{"formula": "MgAg2SiS4", "sg": "I-42m", "case": "cell parameters taken from MgAg2GeS4", "xc": "r²SCAN", "low-frequency dielectric constant": 8.0}
{"formula": "CrWN2", "sg": "Pmm2", "xc": "PET-OMAD-S (machine-learned potential)", "volume [Å³/atom]": 9.0}
{"formula": "Sr2AuO2Cl", "sg": "R-3m", "xc": "GGA-PBEsol", "calculated minimum vertical band gap [eV]": 2.536}
{"formula": "CsRbCaH4", "sg": "I4mm", "xc": "LDA", "ε∞ (isotropic average)": 3.286, "long-wavelength index of refraction (isotropic average)": 1.813, "linear birefringence (e-ray index minus o-ray index)": -0.016}
{"formula": "CdSn4SeTe4", "sg": "I4mm", "xc": "optB88-vdW", "formation energy [eV atom⁻¹]": -0.33}
{"formula": "Mn3FeAl4", "sg": "P4/mmm", "case": "+3% biaxial strain parallel to (110), zero out-of-plane strain", "xc": "SevenNet-0 (machine-learned potential)", "remark": "without LO-TO splitting", "highest optical phonon frequency at Γ [cm-1]": 255}
{"formula": "SrGa2O4", "sg": "P21/m", "xc": "GGA-PBEsol", "remark": "doubtful", "hole effective mass mh* harmonically averaged over directions [m_0]": 1.542}
{"formula": "BaIrRhO6", "sg": "P312", "xc": "r²SCAN", "min. optical phonon freq. at Γ (imag. as negative) [cm-1]": 84.87}
{"formula": "Cr2Ni3Pt3", "sg": "Fmmm", "xc": "r²SCAN", "electronic density of states near the Fermi level (within about 0.4 eV) [states/eV per atom]": 1.040, "spin polarization near EF [%]": 30.48, "highest Γ-point phonon frequency of the simulation cell [cm-1]": 276.9, "largest local spin magnetic moment μ_spin [μB]": 2.976, "formation energy referenced to the Pm-3m phases of CrPt3 and CrNi3 [meV atom⁻¹]": -43.45}
{"formula": "Cr3SnGe2", "sg": "P6/mmm", "xc": "r²SCAN", "remark": "without LO-TO splitting", "highest optical phonon frequency at Γ [cm-1]": 369}
{"formula": "NbNiCd", "sg": "F-43m", "xc": "GGA-PBEsol", "electronic density of states near the Fermi level (within about 0.2 eV) [states/eV per atom]": 1.573, "⟨vF⟩ [10⁵ m/s]": 2.119, "elastic stiffness c11 [GPa]": 206.4, "elastic stiffness c12 [GPa]": 111.5, "elastic stiffness c44 [GPa]": -4.00, "direction-averaged Drude plasma frequency [eV]": 4.134}
{"formula": "NiAgIn4", "sg": "P4/mmm", "xc": "LAK", "volume [Å³/atom]": 23.5}